{"compound": "orthorhombic B4N3P", "space_group": "Imm2", "method": "DFT (LDA)", "calculated band gap [eV]": 0.49}
{"compound": "tetragonal CoCuAl2", "space_group": "P4/mmm", "method": "r2SCAN+rVV10", "calculated band gap [eV]": 0.00}
{"compound": "antifluorite Mg2Ge", "method": "GW (G₀W₀@PBE)", "calculated band gap [eV]": 0.53, "expt.": "band gap = 0.54 eV (antifluorite, 298 K, indirect)"}
{"compound": "2H-WSe2", "space_group": "P63/mmc", "system": "+0.5% biaxial strain in the (0001) plane", "method": "GW (G₀W₀@PBE)", "remark": "doubtful", "calculated band gap [eV]": 1.24, "expt.": "unstrained WSe2 (2H, P63/mmc): band gap = 1.2 eV (bulk, indirect)"}
{"compound": "monoclinic CaGa4O7", "space_group": "C2/c", "system": "uniaxial ε_[001] = -3%, ε_⊥ = 0", "method": "HSE06@PBE", "calculated band gap [eV]": 4.21}
{"compound": "InGaS2", "system": "two-dimensional crystal, +3% in-plane uniaxial strain perpendicular to the shortest lattice vector", "method": "PBE0@PBE", "calculated band gap [eV]": 3.28}
{"compound": "orthorhombic In3AlAs4", "space_group": "Amm2", "system": "in the unit cell of In3AlSb4", "method": "DFT-PBE", "calculated band gap [eV]": 0.00}
{"compound": "cubic KNbCl6", "space_group": "F-43m", "method": "DFT-HSE06", "calculated band gap [eV]": 3.04}
{"compound": "trigonal InAl2Sb3", "space_group": "P3m1", "system": "at 1.5 GPa", "method": "DFT (LDA)", "calculated band gap [eV]": 0.69}
{"compound": "trigonal In2AlP2As", "space_group": "P3m1", "system": "at 0.5 GPa", "method": "HSE06@PBE", "calculated band gap [eV]": 1.56}
{"compound": "cubic perovskite CsPbBr3", "system": "at 1 GPa", "method": "DFT-PBEsol", "calculated band gap [eV]": 1.52}
{"compound": "monoclinic SnSiO4", "space_group": "P2", "method": "DFT-PBE", "remark": "doubtful: this method may have relaxed the cell to another structure than the given one", "calculated band gap [eV]": 2.42}
{"compound": "tetragonal LuSi2NbO8", "space_group": "I-4m2", "method": "DFT-HSE06", "calculated band gap [eV]": 4.23}
{"compound": "orthorhombic La3TaO7", "space_group": "C222_1", "method": "DFT-r2SCAN", "calculated band gap [eV]": 4.05, "expt.": "La3TaO7 (orthorhombic weberite, Cmcm): band gap = 4.6 eV"}
{"compound": "rhombohedral InAlN2", "space_group": "R-3m", "method": "GW (G₀W₀@PBE)", "calculated band gap [eV]": 2.91, "expt.": "Al0.5In0.5N (alloy, wurtzite, P63mc): optical gap = 2.56 eV (film, sputtered on sapphire, degenerate n-type 10^20-10^21 cm-3, Burstein-Moss shifted)"}
{"compound": "hexagonal Tl3Mg", "space_group": "P6_3/mmc", "system": "uniaxial ε_[11-20] = +3%, ε_⊥ = 0", "method": "DFT-PBE", "remark": "doubtful: the cell isn't fully relaxed", "calculated band gap [eV]": 0.00}